First-principles data

crystal & space group & system & theory & remark & result \\
\hline
orthorhombic BaSr3SbBr5 & Imm2, #44 & biaxially strained by -2.4% in the (010) plane, cell otherwise fixed & BEEF-vdW & - & elastic strain energy 8.000 meV/atom; average of the two in-plane principal stresses (tension taken as positive) -1.399 GPa \\
hexagonal diamond silicon & - & (10-10) in-plane biaxial strain of -3% & WC & - & elastic strain energy 24.73 meV/atom; average of the two in-plane principal stresses (tension taken as positive) -6.666 GPa \\
tetragonal MnCoZn4 & P4/mmm, #123 & -2% uniaxial deformation along [100] & r2SCAN & doubtful & elastic strain energy 1.058 meV/atom; stress along the uniaxial loading direction (positive for tension) -1.082 GPa \\
tetragonal Sc2AlN3 & I4/mmm, #139 & (001) in-plane biaxial strain of -1% & r2SCAN & - & elastic strain energy 3.074 meV/atom; average of the two in-plane principal stresses (tension taken as positive) -4.489 GPa \\
SnPtS2Se2 & C2/m & +0.8% uniaxial strain along [001] & rVV10 & - & elastic strain energy 0.453 meV/atom; stress along the uniaxial loading direction (positive for tension) 0.791 GPa \\
orthorhombic GaAlNAs & P222_1, #17 & (010) in-plane biaxial strain of -2% & PBEsol & - & elastic strain energy 6.090 meV/atom; average of the two in-plane principal stresses (tension taken as positive) -3.045 GPa \\
rhombohedral Al7As2Sb5 & R3m, #160 & +1% uniaxial deformation along [11-20] & PBEsol & - & elastic strain energy 0.687 meV/atom; stress along the uniaxial loading direction (positive for tension) 0.803 GPa \\
wurtzite aluminum nitride & P6_3mc, #186 & sheared by +3.38% between the [0001] and [11-20] axes & PET-MAD-S 1.6 (machine-learned potential) & - & elastic strain energy 4.360 meV/atom; shear stress 3.977 GPa \\
monoclinic RbAsS2 & Cc, #9 & biaxially strained by +2% in the (010) plane, cell otherwise fixed & SevenNet-0 (machine-learned potential) & - & elastic strain energy 2.428 meV/atom; average of the two in-plane principal stresses (tension taken as positive) 0.520 GPa \\
3R-LaCuO2 & - & +3% strain along the [11-20] axis, no transverse cell relaxation & PBEsol & - & elastic strain energy 7.376 meV/atom; stress along the uniaxial loading direction (positive for tension) 4.599 GPa \\
InGaAsSb & Pmm2 & -4.5% uniaxial strain along [100] & LDA & - & elastic strain energy 13.28 meV/atom; stress along the uniaxial loading direction (positive for tension) -3.452 GPa \\
rhombohedral FrBiBr6 & R-3, #148 & (11-20) in-plane biaxial strain of +1.5% & mBEEF & - & elastic strain energy 0.450 meV/atom; average of the two in-plane principal stresses (tension taken as positive) 0.224 GPa \\
AlBN2 & P-4m2 & -1.5% uniaxial strain along [100] & PBEsol & - & elastic strain energy 3.097 meV/atom; stress along the uniaxial loading direction (positive for tension) -8.239 GPa \\
tetragonal HfNb2N & P4/nmm, #129 & (001) in-plane biaxial strain of +1% & HSE06 & - & elastic strain energy 2.486 meV/atom; average of the two in-plane principal stresses (tension taken as positive) 2.639 GPa \\
orthorhombic Co2MnNiB2 & Fmm2, #42 & sheared by +0.75% between the [001] and [100] axes & MACE-MPA-0 (machine-learned potential) & - & elastic strain energy 0.162 meV/atom; shear stress 0.778 GPa \\
triclinic Li2CaMgBr4Cl2 & P1, #1 & +1% uniaxial deformation along [010] & r2SCAN & - & elastic strain energy 0.278 meV/atom; stress along the uniaxial loading direction (positive for tension) 0.361 GPa \\